First-principles data

Within HSE06 hybrid DFT, Ni_Co in Al₄CuCo₂Ru in C2/m (1 in 8) is found to have a substitution energy E_sub of -0.5 eV. Li_Cu (site 1 of 2) in permingeatite (Cu₃SbSe₄) (1 in 12) was studied in DFT (PBEsol), where its substitution energy E_sub equals -1.5 eV. Te_Cl in NbRb₂Cl₆ in Fm3̄m (1 in 24) was studied in SOGGA (remark: doubtful: it includes the strain energy of another functional's geometry), where its substitution energy E_sub equals 2.0 eV. Sn_Al in AlGa₃N₄ in Fmm2 (1 in 4) was studied in DFT (PBEsol), where its substitution energy E_sub equals 4.6 eV. Within SevenNet-0 (machine-learned potential), P_C (site 2 of 2) in Si₄C₃Ge in Pmm2 (1 in 12) is found to have a substitution energy E_sub of 0.4 eV. Within PET-OMat-S (machine-learned potential), Mo substituting for Sn in Au5Sn in R32 (1 in 4) is found to have a substitution energy E_sub of 1.7 eV. Cd_Cu (site 2 of 4) in Cu₉AuPd₂ in P4/mmm (1 in 36) was studied in DFT (PBEsol), where its substitution energy E_sub equals -0.1 eV. Within r2SCAN meta-GGA, Zr_La (20-fold site) in NiPt₈La₃ in R3̄m (1 in 12) is found to have a substitution energy E_sub of 2.0 eV.